Simulation summary

CdZn2S3 (Cc), (010) surface, 17.6 Å film
functional: hybrid DFT (HSE06)
electron affinity: 3.63 eV

Ba<sub>6</sub>IrPt (R-3, no. 148)
functional: MACE-MPA-0 (machine-learned potential)
volume: 49.7 Å³/atom